Computed values

crystal	system	method	remark	result
S substituting for W at the (114)[1-10] symmetric tilt grain boundary in C11b WSi2	substituting for W 1.5 Å from the boundary plane, one solute atom per 0.82 nm²	DFT-r2SCAN	not checked against measurements; the solute relaxes over 1 Å off that site	solute segregation energy, referenced to a substitutional site in bulk WSi₂ (negative values favour segregation) -1.80 eV
C substituting for Si at the coincidence interface of tetragonal WSi2(110) with Ti-terminated TiN(111)	one solute atom per 0.71 nm², matched at 4:9 surface cells, rotated by 0.2°, TiN strained by 1.2% and 0.4%	DFT-r2SCAN	not checked against measurements; an idealized interface, with no sites tried inside the TiN; the solute relaxes over 1 Å off that site	E_seg,min (from a substitutional site in bulk WSi₂, negative if bound) -2.11 eV